Computed values

LDA predicts that tetragonal Hf$_{3}$ZrO$_{8}$ (space group P$\bar{4}$m2) (under biaxial strain of +2.4% in the (001) plane) (remark: doubtful) has an orientationally averaged effective hole mass (harmonic average) of 1.469 m0.
r²SCAN predicts that a two-dimensional crystal of Sn$_{2}$AsPCl$_{2}$ has an orientationally averaged effective hole mass (harmonic average) of 0.231 m0.